At the DFT-PBEsol level, monoclinic AgNa2AsSeS3 [Cm, #8] (remark: doubtful) shows a hole mass (harmonic mean over directions) of 1.329 m_e.
According to DFT-PBEsol, orthorhombic NiRb2BrCl2I [Amm2, #38] (remark: doubtful) has a hole mass (harmonic mean over directions) of 3.815 m_e.
At the DFT-r2SCAN level, tetragonal GaKGeO4 [I-4, #82] (remark: doubtful) shows a hole mass (harmonic mean over directions) of 4.264 m_e.
At the rMS-RPBEl level, hexagonal TlY2RbSe4 [P-6m2, #187] shows a hole mass (harmonic mean over directions) of 0.805 m_e.
According to r²SCAN+D3(BJ), rhombohedral C4F6 [R-3m, #166] (at 3 GPa) (remark: doubtful) has a hole mass (harmonic mean over directions) of 5.883 m_e.
At the r²SCAN+D3(BJ) level, monoclinic C6H8N2O2Se [P2_1/c, #14] (same cell size and shape as C6H8N2O2S) shows a hole mass (harmonic mean over directions) of 4.099 m_e.
At the N12 level, rhombohedral AuSr2P [R3m, #160] (remark: doubtful) shows a hole mass (harmonic mean over directions) of 1.695 m_e.
At the DFT-PBEsol level, monoclinic InScY2N4 [C2, #5] shows a hole mass (harmonic mean over directions) of 0.356 m_e and an energy relative to the Pmmm order of -15.60 meV/atom.
According to DFT (LDA), monoclinic C6Cl3F3 [C2/c, #15] (remark: doubtful) has a hole mass (harmonic mean over directions) of 5.834 m_e.
At the DFT-PBEsol level, CaSO4 [I41/a] (on the lattice of CaSeO4) (remark: doubtful) shows a hole mass (harmonic mean over directions) of 5.194 m_e.
At the r²SCAN+D3(BJ) level, triclinic C16H22Br6F2As2Sn [P-1, #2] (remark: doubtful) shows a hole mass (harmonic mean over directions) of 3.954 m_e.
According to r²SCAN+D3(BJ), orthorhombic ScHSSe [Cmc2_1, #36] (+3% equibiaxial strain in (010)) has a hole mass (harmonic mean over directions) of 0.709 m_e, a median energy of the optical transitions of 5.149 eV, an energy relative to the unstrained cell of 12.59 meV/atom and a mean in-plane stress, positive in tension of 3.049 GPa.
According to DFT-PBEsol, Sr2ZnPBi [P21/m] (remark: doubtful: the gap is so narrow that the bands may be inverted) has a hole mass (harmonic mean over directions) of 0.065 m_e.
According to r²SCAN+D4, CFN [I4mm] (remark: doubtful) has a hole mass (harmonic mean over directions) of 3.978 m_e.
According to rVV10, triclinic Sn3Ge3Cl16 [P1, #1] (uniaxially strained by +1.5% along [100]) has a hole mass (harmonic mean over directions) of 1.449 m_e, an energy relative to the unstrained cell of 0.552 meV/atom and a uniaxial stress, positive in tension of 0.413 GPa.
According to rev-vdW-DF2, W4Te3Se5 [Cm] has a hole mass (harmonic mean over directions) of 1.104 m_e.
At the DFT-r2SCAN level, tetragonal AlGaZnS4 [I-4, #82] (at 2 GPa) shows a hole mass (harmonic mean over directions) of 0.538 m_e.
At the LDA (VWN) level, trigonal GeSb4STe6 [P-3m1, #164] (remark: doubtful: the gap is so narrow that the bands may be inverted) shows a hole mass (harmonic mean over directions) of 0.106 m_e.
According to DFT-r2SCAN, trigonal K2Fr4ICl5 [P-3m1, #164] has a hole mass (harmonic mean over directions) of 1.827 m_e.
According to DFT-PBEsol, Na2PtC6N6 [P-31m] (remark: doubtful) has a hole mass (harmonic mean over directions) of 3.427 m_e.
According to DFT-PBEsol, a free-standing 2D crystal of cadmium(II) iodide (CdI2) has a hole mass (harmonic mean over directions) of 0.697 m_e.
At the DFT-r2SCAN level, trigonal Zn3Hg4MgTe8 [P3m1, #156] shows a hole mass (harmonic mean over directions) of 0.120 m_e.
According to rVV10, monoclinic C5FeS5 [C2/c, #15] has a hole mass (harmonic mean over directions) of 1.842 m_e.
At the DFT-r2SCAN level, trigonal ScHgCsCl6 [P312, #149] (remark: doubtful) shows a hole mass (harmonic mean over directions) of 5.363 m_e.
At the EV93 level, a free-standing 2D crystal of lanthanum triiodide (LaI3) shows a hole mass (harmonic mean over directions) of 0.497 m_e.
At the r²SCAN+D3(BJ) level, C5H4N2O3S2 [P-1] (-2.4% biaxial strain in the (001) plane) (remark: doubtful) shows a hole mass (harmonic mean over directions) of 1.757 m_e.
At the DFT-PBEsol level, trigonal W2AlInO8 [P-3m1, #164] (remark: doubtful) shows a hole mass (harmonic mean over directions) of 2.901 m_e.
At the DFT-r2SCAN level, tetragonal ZrCdN2 [I4_1/amd, #141] shows a hole mass (harmonic mean over directions) of 0.578 m_e, a shear modulus (Hill average) of 89.36 GPa, a Young's modulus (Hill average) of 230.5 GPa, an elastic constant C12 of 169.4 GPa and an elastic constant C13 of 133.5 GPa.
According to DFT-PBEsol, AlGaN2 [P3m1] (-1.2% uniaxial strain along [0001]) has a hole mass (harmonic mean over directions) of 0.556 m_e, an energy relative to the unstrained cell of 1.718 meV/atom and a uniaxial stress, positive in tension of -4.078 GPa.
According to r²SCAN+rVV10, monoclinic Th2NAsO [Cm, #8] has a hole mass (harmonic mean over directions) of 0.795 m_e and an energy relative to the P3m1 order of 1.561 meV/atom.
At the DFT-PBEsol level, tetragonal silver(I) perrhenate (AgReO4) [I4_1cd, #110] (remark: doubtful: two programs disagree under PBEsol) shows a hole mass (harmonic mean over directions) of 3.519 m_e.
At the DFT (LDA) level, Ne [Fm-3m] (remark: doubtful) shows a hole mass (harmonic mean over directions) of 3.757 m_e.